Simulation summary

WC-type NbN (space group P-6m2), -3% uniaxial strain along [11-20] by AM05 => lowest q = 0 optical phonon frequency ν_opt (minus sign if imaginary) 537.2 cm^-1
ZnRhHf₄ (space group P4/mmm), biaxial ε_∥ = +1%, (001) plane by DFT (r2SCAN) => lowest q = 0 optical phonon frequency ν_opt (minus sign if imaginary) 60.83 cm^-1
Al₆CuIr (space group P4/mmm) by PET-MAD-S 1.6 (machine-learned potential) => lowest q = 0 optical phonon frequency ν_opt (minus sign if imaginary) 81.88 cm^-1
Sn₂AuCu₂Ag (space group I4mm), shear strain of +3.6% between the [110] and [001] directions by PET-OMat-S (machine-learned potential) (remark: doubtful: the result may have an error that comes from the set-up or the analysis) => lowest q = 0 optical phonon frequency ν_opt (minus sign if imaginary) 46.76 cm^-1
CsCd4P2As (space group P4/mmm) by SevenNet-0+D3(BJ) (machine-learned potential) => lowest q = 0 optical phonon frequency ν_opt (minus sign if imaginary) 34.12 cm^-1
AlCuBe₂Te₄ (space group I-42m), P = 3 GPa by PET-OMat-S (machine-learned potential) => lowest q = 0 optical phonon frequency ν_opt (minus sign if imaginary) 68.58 cm^-1
Sn₂Ge₃SeTe₄ (space group R3m) by rVV10 => lowest q = 0 optical phonon frequency ν_opt (minus sign if imaginary) 30.97 cm^-1
AlGaP₂ (space group R-3m), biaxial ε_∥ = +1%, (0001) plane by PET-OMAD-S (machine-learned potential) => lowest q = 0 optical phonon frequency ν_opt (minus sign if imaginary) 53.73 cm^-1